Simulation summary

[r2SCAN meta-GGA] TaO5As (No. 62): volume per atom = 15.4 A^3/atom
[r2SCAN meta-GGA] AlBe2CuS4 (No. 7): volume per atom = 16.3 A^3/atom